{"compound": "adsorbed Co cluster of size n = 2 on Pt(111)", "system": "most stable isomer lying flat on the surface", "method": "r2SCAN+rVV10", "remark": "includes a change of the slab's own moment", "shortest Co-Co distance in the cluster [angstrom]": 2.49, "shortest bond length to surface Pt [angstrom]": 2.43, "net Bader charge of the cluster [e]": 0.99, "Hirshfeld-partitioned net spin moment on the supported cluster [μ_B]": 4.6, "E_adh, frozen free-cluster reference (positive = bound) [eV]": 6.53}